Computed values

Within SG4, In₄AsPSb₂ (space group I-4) ([001], [110] shear strain component = +0.75%) is found to have an energy relative to the unstrained cell of 0.158 meV/atom and a shear stress of 0.224 GPa.
Within TPSS, ScHfP2 (space group P4/mmm) is found to have a theoretical band gap of 0.0 eV.